Mo(110)-(2×1) with 0.5 ML of O in threefold hollow sites, surface Mo atom (bonded to H, 2 O and 10 Mo; 1.1 Å below the adsorbate-free surface's top heavy atom) beside adsorbed atomic H, surface coverage 0.89 nm⁻²; r2SCAN on r2SCAN+rVV10 geometries; initial-state Bader charge of Mo (no core hole): 0.73 e; atoms-in-molecules (AIM) charge on Mo with the core vacancy present and its charge counted: 0.26 e